First-principles data

DFT (r2SCAN) run on tetragonal U2LuO2Se3 (I4/mmm) finished: average volume per atom = 21.0 Å³ per atom
DFT (r2SCAN) run on orthorhombic palladium chromium oxide (PdCr2O6) (Pnnm) finished: maximum magnetic moment on an individual atom = 1.66 Bohr magnetons, magnetization = 0.00 T, energy change from FM to the most stable non-FM ordering = -15 meV per magnetic atom
hybrid DFT (HSE06) run on tetragonal copper magnesium indium telluride (CuMgInTe3) (I-42d), neutral Te vacancy, Te-rich finished: formation enthalpy = 2.12 eV
DFT (r2SCAN) run on SrPt3Zn2 (P6/mmm) finished: magnetic moment per atom = 0.00 μB per atom
r²SCAN, against HSE06's band edges run on Sc2Se2S (C2/m), interstitial H finished: donor ionization energy = 0.16 eV, energy separation between the deepest defect level and the nearest band edge = 0.16 eV, acceptor level above the VBM = 1.37 eV, H⁺ interstitial formation energy at the valence band edge = 0.42 eV
the study of a defect in DD-RSH-CAM (in r²SCAN's lattice) run on chalcopyrite silver aluminum diselenide (I-42d), Ag on the Al site finished: DD-RSH-CAM donor transition level below the conduction band minimum = 2.39 eV, DD-RSH-CAM acceptor ionisation energy of the defect, measured from the valence band edge = 0.95 eV, depth of the deepest CTL from the closest band edge (DD-RSH-CAM functional) = 1.47 eV
r²SCANh run on trigonal silver zinc aluminum oxide (Ag8ZnAl7O16) (P-3m1) finished: average volume per atom = 11.1 Å³ per atom
DFT (r2SCAN) run on orthorhombic titanium carbide (Ti3C) (Immm), dilute Au impurity finished: solution energy of Au = 0.81 eV, Au solution enthalpy at saturation = 2.36 eV, Au-induced volume change per dopant atom = -2.3 Å3
DFT (r2SCAN) run on triclinic palladium sulfide (Pd13S2) (P-1) finished: calculated bandgap = 0.00 eV
r²SCAN+rVV10 run on tetragonal intermetallic MnCu8 (I4/mmm) finished: magnetic moment per atom = 0.00 μB per atom
hybrid DFT (HSE06) run on tetragonal Sn3Be8MnSi4P16 (I-4) finished: calculated bandgap = 0.00 eV
r²SCAN+U run on triclinic gadolinium copper oxide (Gd3CuO6) (P-1) finished: shear modulus of elasticity = 59 GPa, Young's modulus = 155 GPa
r²SCAN+rVV10 run on orthorhombic BiSbSe3 (Pnma) finished: enthalpy of formation = -0.35 eV/atom
DFT (r2SCAN) run on cubic intermetallic YMg16Al12 (110) surface (I-43m) finished: WF = 3.78 eV
DFT (r2SCAN) run on tetragonal silver zinc gallium oxide (AgZn2GaO4) (I-42m), (101) surface plane finished: adsorption energy of CO at a cation site = -1.02 eV
DFT (r2SCAN) run on trigonal nickel iridium fluoride (NiIr2F9) (P321) finished: crystal density = 6.66 g/cm³, energy above the convex hull of competing phases = 58 meV/atom, cohesive energy per atom = 3.95 eV/atom, DOS(EF) = 0.30 per eV per atom
r²SCAN+rVV10 run on trigonal barium calcium bromide (BaCa2Br6) (P-31m) finished: average volume per atom = 36.0 Å³ per atom
the study of doping limits (r²SCAN, against HSE06's band edges) run on BGO (BGO) finished: depth of the n-type pinning level below the bottom of the conduction band = 1.30 eV, p-type doping limit relative to the valence band maximum = 1.03 eV
DFT (r2SCAN) run on monoclinic MgTeO4 (10-1) surface (P2/c) finished: surface energy γ = 1.14 J m-2
r²SCAN+rVV10 run on cubic intermetallic ZrSn3 (Pm-3m) finished: average volume per atom = 23.6 Å³ per atom
DFT (r2SCAN) run on cubic scandium monogermanide (Fm-3m), treated as non-magnetic finished: crystal density = 4.65 g/cm³, cohesive energy per atom = 4.56 eV/atom, DOS(EF) = 0.809 per eV per atom
r²SCAN+rVV10 run on orthorhombic thorium ruthenium phosphide (ThRu2P2) (Pnma) finished: magnetic moment per atom = 0.00 μB per atom
r²SCAN+rVV10 run on monoclinic intermetallic K3Bi2 (021) surface (C2/c) finished: surface energy γ = 0.35 J m-2
DFT (r2SCAN) run on rhombohedral Ba3Sb2O8 (10-11) surface (R-3m) finished: surface energy γ = 0.60 J m-2
hybrid DFT (HSE06) run on monoclinic Mo8La15SbO48 (Cm) finished: calculated bandgap = 3.98 eV
RPBE run on tetragonal intermetallic SmPd2Ga2 (001) surface (I4/mmm) finished: RPBE adsorption energy of C = 2.654 eV, energy of adsorption of CH3 (GGA-RPBE) = 0.57 eV, E_ads(C) − E_ads(CH3) (RPBE) = 2.09 eV
r²SCAN+rVV10 run on cubic intermetallic Ba4Bi3 (I-43d) finished: lowest formation energy of an AB + BA antisite defect pair = 1.17 eV
r²SCAN+rVV10 run on trigonal indium telluride (In2Te) (P-3m1), P interstitial defect finished: binding energy of a single interstitial P atom = -0.98 eV, change in cell volume induced by one extra phosphorus atom = 40.0 Å3, change in total magnetization of the cell upon insertion of one P atom = 0.00 Bohr magnetons
DFT (r2SCAN) run on MgGeAs2 (I-42d), neutral Mg vacancy (remark: unsure) finished: ΔM_tot per vacancy = 0.00 Bohr magnetons
hybrid DFT (HSE06) run on monoclinic magnesium selenite (C2/c) finished: calculated bandgap = 5.68 eV
derived from r²SCAN, and from the RPA on the lowest face (on RPBE's orbitals, with r²SCAN's relaxation) run on delafossite copper scandium oxide (R-3m) finished: Griffith fracture toughness (RPA) = 0.501 MPa √m
DFT (r2SCAN) run on HfTiN2 (R-3m), interstitial S finished: change in total magnetization of the cell upon insertion of one S atom = 0.00 Bohr magnetons